Simulation summary

compound	space group	case	method	result
hexagonal MoN	P63/mmc, no. 194	(10-10) facet, 5.0 Å thick film	PBE	average DOS within approximately ±0.2 eV of the Fermi level 0.508 states/eV per atom
B1 InN	-	(001) facet, 18.6 Å thick film	optB88-vdW	average DOS within approximately ±0.2 eV of the Fermi level 0.271 states/eV per atom
orthorhombic IrTiO4	Cmmm, no. 65	(100) facet, 6.4 Å thick film	rev-vdW-DF2+U	average DOS within approximately ±0.2 eV of the Fermi level 0.514 states/eV per atom
Re2SiGe	P21	(001) surface, 9.7 Å film	PBEsol	average DOS within approximately ±0.2 eV of the Fermi level 0.693 states/eV per atom
MnP-type NiSi	Pnma	-	LDA	average DOS within approximately ±0.2 eV of the Fermi level 0.233 states/eV per atom
rhombohedral SnCdAs2	R-3m, no. 166	(11-20) facet, 7.9 Å thick film	RPBE	average DOS within approximately ±0.2 eV of the Fermi level 0.453 states/eV per atom
cubic GaAg2Li	Fm-3m, no. 225	-	PBEsol	average DOS within approximately ±0.2 eV of the Fermi level 0.278 states/eV per atom; average band velocity magnitude at EF 11.94 10⁵ m/s
Fe4Ni	C2/m	(100) surface, 5.7 Å film	PBE	average DOS within approximately ±0.2 eV of the Fermi level 1.017 states/eV per atom; spin polarization P close to the Fermi level -67.49 %; largest atomic spin magnetic moment 2.972 Bohr magnetons